| Crystal | System | Functional | Remark | Result |
|---|---|---|---|---|
| O vacancy with two H inside, in amorphous InGaZnO (cation ratio In:Ga:Zn = 2:3:1) | avg. over sites | HSE06 (relaxed in HSE06) | a learned potential made the glass; not checked against measurements | lowest single-hop barrier (charge 0, from two H on metals to one H on metal and a hydroxyl) 1.43 eV |
| an O vacancy in amorphous InGaZnO4 of low density (4.75 g/cm³) | mean over sites | HISS | a learned potential made the glass; not checked against measurements; in r2SCAN it would probably ionise first at most sites; a larger cell would probably lower r2SCAN's barrier at most sites | lowest single-hop barrier (charge 0, the vacancy moves) 1.83 eV |
| H at an interstitial site in amorphous Ga-Zn oxide (Ga:Zn = 1:1 at. ratio) | avg. over sites | HSE06 (relaxed in HSE06) | a learned potential made the glass; not checked against measurements | lowest single-hop barrier (charge +1, the proton moves to another O) 0.74 eV |
| interstitial H in amorphous In-Ga oxide (In:Ga = 1:1) | mean over sites | HSE06 (relaxed in HSE06) | a learned potential made the glass; not checked against measurements; in r2SCAN it would probably ionise first at some sites | lowest single-hop barrier (charge -1, H moves among the metals) 0.84 eV |
| H at an O vacancy site in amorphous In Zn oxide with In and Zn in the atomic ratio 1:2 | mean over the 5 sites having 1 In and 3 Zn as neighbours | hybrid DFT (HSE06) | a learned potential made the glass; not checked against measurements; in r2SCAN it would probably ionise first at some sites | lowest single-hop barrier (charge +1, from H on metal to a hydroxyl) 1.06 eV; lowest single-hop barrier (charge +1, H moves among the metals) 1.57 eV |
| H at an interstitial site in amorphous In-Ga oxide (In:Ga = 1:5 at. ratio) | mean for 5 sites with 2 indium and 1 gallium next to the hydroxyl oxygen | hybrid DFT (HSE06) | a learned potential made the glass; not checked against measurements | lowest single-hop barrier (charge +1, the proton moves to another O) 0.71 eV |
| two H sitting in one O vacancy of amorphous In-Zn oxide having In:Zn = 1:5 | avg. over sites | DD-PBE0 | a learned potential made the glass; not checked against measurements; a larger cell would probably lower r2SCAN's barrier at most sites | lowest single-hop barrier (charge 0, from two H on metals to one H on metal and a hydroxyl) 1.21 eV |
| an O vacancy in amorphous In-Ga oxide (In:Ga = 2:1) | mean over 4 sites with 4 In around the O site | hybrid DFT (HSE06) | a learned potential made the glass; not checked against measurements | lowest single-hop barrier (charge +2, the vacancy moves) 0.31 eV |